First-principles data

r²SCAN ΔSCF on r²SCAN+rVV10 geometries gives a surface Co atom (bonded to 9 Co, and to F of the adsorbate; level with the adsorbate-free surface's top heavy atom; one of 6 alike) beside reacted ClF3 (split into Cl (on Co) and 3 × F (on Co)) on bare Co(0001) surface (coverage 1.19 per nm²) (remark: its lab check passed, but had no case like this; other products may be lower; about the mean of a spin-split line) a Co 2p3/2 binding energy shift relative to the substrate peak of -0.08 eV, a Co 2p3/2 XPS shift due to initial-state effects, measured from the substrate's own peak of -0.12 eV and a final-state term of ΔE_B(Co 2p3/2) relative to the substrate peak of 0.04 eV.
RPBE ΔSCF on r²SCAN+rVV10 geometries predicts that a surface Co atom (bonded to 7 Si, and to I of the adsorbate; 0.4 Å below the adsorbate-free surface's top heavy atom) beside intact adsorbed SiH2I2 on bare CoSi2(111), ending in a Si-Co-Si trilayer (coverage 0.91 per nm²) (remark: its lab check passed, but had no case like this; at best metastable, as a reacted form is lower) has a Co 2p3/2 binding energy shift relative to the substrate peak of -0.35 eV.